Simulation summary

With HSE06 with spin-orbit coupling, we obtain for Na2InSb (Fm-3m) an E$_{g}$ (HSE06+SOC) of 0.12 eV, a HSE06 spin splitting at the valence band maximum of 0.000 meV, a Rashba parameter at the valence band maximum (HSE06) of 0.00 eV Å, a HSE06 spin splitting at the conduction band minimum of 0.000 meV, a CBM Rashba splitting coefficient calculated with HSE06 of 0.00 eV Å and a valley splitting energy at the top of the valence band with the HSE06 hybrid functional of 0.000 meV.

With r²SCAN, we obtain for WMn (#221) a mass density of 14.29 g cm⁻³, an E$_{hull}$ (compound itself excluded from the hull) of 272 meV per atom, an E$_{coh}$ of 5.33 eV atom⁻¹ and a density of states at the Fermi energy of 0.88 per eV per atom.

With r²SCAN, we obtain for Pd$_{2}$CuGa (#139) a total magnetic moment per atom of 0.00 Bohr magnetons per atom.

Calculations on GeClF$_{3}$ (#36) with HSE06 yield a computed minimum direct band gap of 6.47 eV.

With PBE, we obtain for rhombohedral NaN$_{3}$ a mass density of 1.76 g cm⁻³, an E$_{hull}$ (compound itself excluded from the hull) of -74 meV per atom and an E$_{coh}$ of 4.31 eV atom⁻¹. In experiments on NaN3 (R-3m), the density is 1.846 g/cm³ (hexagonal, 293 K).

Calculations on LaRuB (#129) (without spin polarization) with PBE yield a mass density of 6.61 g cm⁻³, an E$_{coh}$ of 6.09 eV atom⁻¹ and a density of states at the Fermi energy of 0.89 per eV per atom.

With HSE06, we obtain for HfBaLi2Si2O8 (P312) a computed minimum direct band gap of 4.09 eV, a mass density of 5.28 g cm⁻³ and an E$_{hull}$ (compound itself excluded from the hull) of 196 meV per atom.

Calculations on AlBO$_{3}$ (#15) with G₀W₀@r2SCAN, before the exciton yield a computed E$_{g}$ (G0W0, no excitonic correction) of 10.14 eV.